DFT results

A H_P center in 3C-GaP (charge q = 0, off-site relaxation of H, quasi-interstitial beside the vacant site) was studied in DFT-HSE06, where its H–Ga distance for the 2 nearest Ga atoms among the neighbors of H and of its initial site equals 1.85 Å, its longitudinal force constant between H and each of the 2 nearest Ga atoms neighboring it or its starting site equals 0.0 eV/Å², its H···Ga contact distance for the 3rd to 4th closest of the Ga atoms adjacent to H or to its site before relaxation equals 3.04 Å and its H–Ga bond-stretching force constant (3rd to 4th closest Ga atoms among the neighbours of H and of its original site) equals 0.2 eV/Å². A H_i center in ZB GaAs (defect charge of -1) was studied in DFT-PBEsol (remark: from a small supercell, whose images affect the defect strongly), where its nearest-neighbor H–Ga distance equals 1.71 Å, its bond-stretching force constant k between H and its nearest Ga neighbor equals 5.0 eV/Å², its 2nd to 4th shortest H–Ga interatomic distance equals 2.46 Å, its k_stretch(H–Ga) for the 2nd–4th closest Ga atoms to H equals -0.5 eV/Å², its H-As bond length (3 nearest As atoms) equals 2.88 Å and its H–As stretching force constant for the 3 nearest As neighbors equals 0.5 eV/Å². Within DFT-HSE06, H on N's site in wurtzite GaN in P63mc (neutral, H relaxed off the site, like an interstitial beside a vacancy) (remark: from a small supercell, whose images affect the defect strongly) is found to have a H–Ga distance for the 2 nearest Ga atoms among the neighbors of H and of its initial site of 1.68 Å, a longitudinal force constant between H and each of the 2 nearest Ga atoms neighboring it or its starting site of 3.7 eV/Å², a H–N distance for the 4 nearest N atoms among the neighbors of H and of its initial site of 2.55 Å, a longitudinal force constant between H and each of the 4 nearest N atoms neighboring it or its starting site of 2.5 eV/Å², a H–Ga distance for the 3rd nearest Ga atom among the neighbors of H and of its initial site of 2.70 Å and a stretching constant k(H–Ga) for the 3rd nearest Ga among atoms neighboring H or its starting site of 0.5 eV/Å². Within DFT-HSE06, a H_O center in β-Ga2O3 in C2/m, monoclinic (+1 charged defect at the triply coordinated O position with two Ga neighbors on tetrahedral sites) is found to have a H-Ga bond length (2 nearest Ga atoms) of 1.74 Å, a H–Ga stretching force constant for the 2 nearest Ga neighbors of 2.5 eV/Å², a H–Ga distance (3rd nearest Ga atom) of 2.49 Å and a H–Ga stretching force constant for the 3rd nearest Ga atom of -0.8 eV/Å².